compound, space group, system, functional, result
orthorhombic dimolybdenum carbide, -, -1.5% uniaxial strain parallel to [100], PBE, "N(E) within ~0.4 eV of EF 0.572 states/eV per atom; strain energy per atom 2.757 meV atom⁻¹; σ (uniaxial, tension positive) -4.686 GPa"
Mn₂CoPtNi₁₂, I4/mmm, -, PBE, N(E) within ~0.4 eV of EF 1.219 states/eV per atom; spin polarization ratio near the Fermi energy -40.30 %; largest local spin magnetic moment μ_spin 3.312 μ_B